Simulation summary

In the lab, Al0.50Y3(Si0.50Al0.50)S7 (alloy, hexagonal, P63) shows a density of 3.712 g/cm³ (single crystal, calculated from X-ray cell).
Task: estimate the r²SCAN result for Y$_6$Al$_2$SiS$_{14}$ (P3, trigonal).
Answer: energy above the convex hull 5 meV per atom, cohesive energy 5.34 eV per atom and density 3.66 g/cm^3